[DFT (PBEsol)] GaAl5Sb6 in Pm: calculated smallest direct gap = 0.811 eV
[DFT (PBE)] WMo in Cmmm: cell length a = 3.167 Å, unit-cell edge length b = 4.488 Å, unit-cell edge length c = 4.488 Å, ρ = 14.57 g cm⁻³, average nearest-neighbour interatomic distance = 2.746 Å
[DFT (PBEsol)] Zn4SSe2Te in P3m1: calculated E_gap = 0.35 eV
[DFT (PBE)] CdZn4S5 in I-4m2, +3% biaxial strain in the (110) plane: harmonic mean of the directional hole effective masses = 0.347 mₑ, strain-induced change in total energy = 8.545 meV atom⁻¹, half-trace of the in-plane stress tensor (compression negative) = 2.181 GPa
[DFT-LDA] VTa2NbC4 in Pmm2, -0.75% uniaxial strain along [100]: atomic volume = 10.2 Å³ per atom
[AM05] TaW6 in C2/m: calculated E_gap = 0.00 eV
[DFT-LDA] Ga4P2AsSb in Pmm2 (remark: doubtful: it includes the strain energy of another functional's geometry): formation energy per atom = -0.25 eV per atom
[DFT (PBEsol)] CaH2 in Fm-3m, at 4.5 GPa: cell length a = 5.221 Å, ρ = 1.964 g cm⁻³, average nearest-neighbour interatomic distance = 2.261 Å, shortest H–neighbor distance in the first coordination shell = 2.261 Å, largest H–ligand distance in the first coordination shell = 2.261 Å, relative volume change = -7.954 %; vs experiment: CaH2 (orthorhombic, Pnma) at ambient pressure: density 1.9 g/cm³ (calculated from unit cell)